Na2ScO6I (R-3) by DFT (r2SCAN) -> lowest ω_opt(Γ) (< 0 if imaginary) 72.83 1/cm
Hf2SnSSe5 (Cm), +3% uniaxial strain along [010], other dimensions held by PET-OMat-S+D3(BJ) (machine-learned potential) -> lowest ω_opt(Γ) (< 0 if imaginary) 43.09 1/cm
ordered PtAl0.25Ga0.75Ge (P-43m) by DFT (r2SCAN) -> lowest ω_opt(Γ) (< 0 if imaginary) 82.19 1/cm
KLiHgF6 (P312) by HSEsol -> lowest ω_opt(Γ) (< 0 if imaginary) -796.9 1/cm
FePtNi (I4mm), under biaxial strain of +1.6% in the (110) plane by PET-OMat-S (machine-learned potential) -> lowest ω_opt(Γ) (< 0 if imaginary) 112.1 1/cm
ZrTaB4 (Immm) by DFT (PBEsol) -> lowest ω_opt(Γ) (< 0 if imaginary) 183.9 1/cm, total EPC strength λ 0.350, electron mean free path at room temperature 15.58 nm
ordered TlGaSe1.5Te0.5 (R3m) by PET-OMat-S+D3(BJ) (machine-learned potential) -> lowest ω_opt(Γ) (< 0 if imaginary) 19.18 1/cm
K2ZnPbO4 (P2/m) by hybrid DFT (HSE06) -> lowest ω_opt(Γ) (< 0 if imaginary) 82.49 1/cm